Task: estimate the r2SCAN meta-GGA result for an O vacancy with 2 added Cl near the a-SiO$_{2}$/a-InGaZnO$_{4}$ interface (model 2) (0.5 Å from interface 1 on the amorphous InGaZnO$_{4}$ side) (remark: one site in one model; shallow levels aren't counted; includes a wider rearrangement of the stack).
Answer: stable charge across the gap of amorphous InGaZnO4 0.00 e